Calculated properties

stannite SnCdAg2S4, As_S defect, on 1 of 16 sublattice sites
functional: PET-OMat-S (machine-learned potential)
energy of substitution: 1.31 eV

Nb5Ta3P8 (Cm, #8), Ge_P defect (site 4 of 8), on 1 of 16 sublattice sites
functional: GGA-PBEsol
energy of substitution: 1.87 eV

D03 AlFe3, Co_Fe defect (next to 8 Fe), on 1 of 24 sublattice sites
functional: BEEF-vdW
remark: doubtful: it includes the strain energy of another functional's geometry
energy of substitution: 0.10 eV

PtSnS3Te (Cm, #8), Bi_Te defect (site 1 of 2), on 1 of 4 sublattice sites
functional: DFT-LDA
remark: doubtful: it includes the strain energy of another functional's geometry
energy of substitution: 0.31 eV

AgRhMg6 (C2/m, #12), In_Mg defect (13-fold site), on 1 of 24 sublattice sites
functional: HSE06 hybrid DFT
energy of substitution: -0.16 eV

beta-GaSe (P63/mmc), Ru substituting for Ga, 1 in 16
functional: rVV10
energy of substitution: 2.49 eV

V2WNb3C6 (Pm, #6), Zr_Nb defect (site 3 of 3), on 1 of 6 sublattice sites
functional: rMS-RPBEl
remark: doubtful: it includes the strain energy of another functional's geometry
energy of substitution: -0.67 eV

BiTl2ScS4 (P2/m, #10), Cl_S defect (6-fold site), on 1 of 16 sublattice sites
functional: HSE06 hybrid DFT
remark: doubtful: it includes the strain energy of another functional's geometry
energy of substitution: 0.04 eV

Y4SbAsSe2 (P2/m), Ge substituting for As, 1 in 4
functional: GGA-PBEsol
energy of substitution: 1.04 eV

Sc5SiTe5 (P-1, #2), Se_Te defect (site 3 of 3), on 1 of 15 sublattice sites
functional: PET-OMAD-S (machine-learned potential)
energy of substitution: -0.75 eV

Al3In2ScN6 (Cm, #8), Ge_Al defect (site 2 of 3), on 1 of 9 sublattice sites
functional: r2SCAN meta-GGA
energy of substitution: 3.91 eV

Ga2Co5Fe (I4/mmm, #139), Li_Ga defect, on 1 of 8 sublattice sites
functional: r2SCAN+rVV10
remark: doubtful: it includes the strain energy of another functional's geometry
energy of substitution: 0.57 eV

Al7Ni (Fm-3m, #225), Co_Ni defect, on 1 of 4 sublattice sites
functional: r2SCAN meta-GGA
energy of substitution: 0.49 eV

Sn2Mg6Ba (P4/mmm, #123), Ag_Mg defect (14-fold site), on 1 of 24 sublattice sites
functional: rev-vdW-DF2
remark: doubtful: it includes the strain energy of another functional's geometry
energy of substitution: -0.15 eV

NiAl2O4 (I41/amd), Sc substituting for Ni, 1 in 4
functional: GGA-PBEsol
energy of substitution: -6.34 eV

SnPt3Sr2 (R-3m, #166), K_Sr defect, on 1 of 8 sublattice sites
functional: MACE-MPA-0 (machine-learned potential)
energy of substitution: 1.19 eV